With r2SCAN on HSE06 geometries, we obtain for the Mg-vacancy pair (Mg_Ti–V_O) in rutile (TiO₂) (charge +1, spin 1/2, about C1 symmetry, nucleus: Ti with 6 O at 1.86 to 2.04 Å, 4.51 Å from the atom with the most spin) (remark: this charge is never the stable one; in a test radical the isotropic part was over 25% off the all-electron value) an isotropic ⁴⁷Ti hyperfine coupling a of -0.41 MHz and an axial ⁴⁷Ti hyperfine coupling b (A∥ = a + 2b) of -0.12 MHz.